[DFT (r2SCAN)] In at a Σ = 11 (332)[1-10] symmetric tilt GB in body-centred cubic Mo, on a Mo site at a distance of 1.9 Å from the grain boundary plane, 1 solute atom per 0.93 nm² of boundary (remark: this method missed its lab check): segregation energy from a substitutional site in bulk Mo (negative if bound) = -0.20 eV